Crystal, Space group, System, Theory, Remark, Isotropic ¹⁹F hyperfine coupling a [MHz], Axial ¹⁹F hyperfine coupling b (A∥ = a + 2b) [MHz]
4H-SiC, #186, "(F(C) + P(Si)) complex, 4H polytype, charge +1, spin 1/2, on the hexagonal site of Si and the quasi-cubic site of C, about C1 symmetry, nucleus: F with 2 Si at 1.77 Å, part of the defect, 2.58 Å from the atom with the most spin", r2SCAN on HSE06 geometries, in a test radical the isotropic part was over 25% off the all-electron value, 437, 41.3
alpha-quartz SiO₂, -, "(P(Si) + Fᵢ) complex, charge +1, spin 1/2, about C1 symmetry, nucleus: F with 1 Si at 1.64 Å, part of the defect, 3.49 Å from the atom with the most spin", PBEsol on HSE06 geometries, "HSE06, which gave the structure, may spread the hole too far; in a test radical the isotropic part was over 25% off the all-electron value", -5.05, 42.0